vdW-DF-C09 predicts that B19 TiNi in Pmma (remark: doubtful: the average over energy may be far from the value at the Fermi level itself, and can even change the other way) has a DOS near EF (about ±0.2 eV) of 0.998 states/eV per atom. DFT-PBEsol gives La2NiSb in Amm2 (remark: without LO-TO splitting) a top zone-centre optical mode of 164 cm-1. DFT-PBEsol predicts that hexagonal PtHfSi in P-62m, hexagonal (remark: without LO-TO splitting) has a top zone-centre optical mode of 382 cm-1. SCAN gives hexagonal Al3Ni2IrY3 in P-62m, hexagonal a DOS near EF (about ±0.2 eV) of 0.723 states/eV per atom. PBEsol+DMFT predicts that Ru2Si3 in I4/mmm (on the lattice of Ru2Al3) has a calculated bandgap energy of 0.00 eV. In the lab, unstrained Ru2Si3 (orthorhombic, Pbcn) shows a band gap of 0.7 eV (bulk sample, from intrinsic conduction, high-temperature resistivity). DFT-PBEsol predicts that tetragonal Ca4AsSe2Cl in I4/mmm, tetragonal has a formation enthalpy of -1.88 eV per atom. r2SCAN+rVV10 predicts that Al2Zr2Zn in I4/mmm (remark: doubtful: it includes the strain energy of another functional's geometry) has a formation enthalpy of -0.32 eV per atom. SevenNet-0 (machine-learned potential) gives trigonal Au3KS2 in P-3m1, trigonal a volume of 29.6 Å3/atom. PET-OMat-S+D3(BJ) (machine-learned potential) gives monoclinic TlNa2KCl4 in P2/m, monoclinic a formation enthalpy of -1.88 eV per atom. HISS+SOC predicts that Sc4As3Se in Cmmm (on the lattice of Sc4As3S) has a DOS near EF (about ±0.2 eV) of 0.179 states/eV per atom. DFT-PBEsol predicts that monoclinic Ca2Sb2O7 in C2/m, monoclinic has a lowest zone-centre optic mode frequency (negative when imaginary) of 81.38 cm-1, an ε∞ (isotropic average) of 3.400 and a directionally averaged long-wavelength refractive index of 1.844. r2SCAN+rVV10 gives rhombohedral InRh2Fe in R-3m, rhombohedral (remark: not the ground state) a calculated bandgap energy of 0.00 eV. DFT-PBEsol predicts that monoclinic Zn4MgSe2STe2 in Cm, monoclinic has a formation enthalpy of -0.67 eV per atom. DFT (r2SCAN) predicts that trigonal Zn2CdCu3Te6 in P3m1, trigonal has a mass per unit volume of 5.998 g/cc, an average nearest-neighbor distance of 2.600 Å, a length of lattice vector a of 4.226 Å, a unit cell dimension c of 21.47 Å and a mean distance d_avg of the 4 nearest atoms from the Te site of 2.625 Å. PET-OMAD-S (machine-learned potential) predicts that orthorhombic B2NP in Pmn21, orthorhombic has a Voigt–Reuss–Hill shear modulus of 182.5 GPa, an E_Hill of 429.0 GPa, a Poisson's ratio (Hill) of 0.176, a Vickers hardness predicted by an empirical model of 27.55 GPa, a longitudinal sound speed in the polycrystalline material of 11.96 km/s and a speed of sound (shear waves, polycrystal) of 7.500 km/s. MACE-MPA-0 (machine-learned potential) gives cubic Cu5Zr in F-43m, cubic a volume of 13.6 Å3/atom. DFT-PBEsol gives monoclinic Rb2H2Te in C2/c, monoclinic (remark: without LO-TO splitting) a top zone-centre optical mode of 4052 cm-1. OFR2 gives tetragonal Al2BiLaO6 in I4mm, tetragonal (remark: doubtful: the cell and its end members may not have kept one structure) a mixing energy relative to BiAlO3 and LaAlO3 in the P4mm structure of 7.951 meV atom⁻¹. OFR2 predicts that cubic InPd2Cu in Fm-3m, cubic has a DOS near EF (about ±0.2 eV) of 0.401 states/eV per atom and a mean magnitude of the group velocity on the Fermi surface of 8.143 10⁵ m/s. DFT (LDA) predicts that tetragonal SnGe7C2 in I-4m2, tetragonal (+1% biaxial strain in the (100) plane) has an E(ε) − E(0) of 1.834 meV atom⁻¹ and an avg. in-plane stress (+ = tension) of 1.652 GPa. r2SCAN+rVV10 predicts that tetragonal InSrN in P4/nmm, tetragonal has a DOS near EF (about ±0.2 eV) of 0.163 states/eV per atom. HSE06+BSE predicts that baddeleyite-type HfO2 has a RI at 589 nm (incl. excitons) of 2.212. Experimentally, HfO2 (monoclinic, P21/c) has a refractive index of 1.88 (film, at 630 nm, sputtered 120 min, 410 nm thick, spectrophotometry). hybrid DFT (HSE06) predicts that rhombohedral TlCs3F4 in R3m, rhombohedral (-2% biaxial strain in the (0001) plane) (remark: without LO-TO splitting) has a top zone-centre optical mode of 199 cm-1. DFT (LDA) predicts that trigonal GaInAsBi in P3m1, trigonal has a volume of 29.1 Å3/atom.